1. Zn₂PSb₂As [Cc]: DFT-HSE06 (remark: doubtful: it includes the strain energy of another functional's geometry) mixing enthalpy with respect to Cmc21 Zn₂PSb₃ and Cmc21 Zn₂PAs₃ -3.704 meV/atom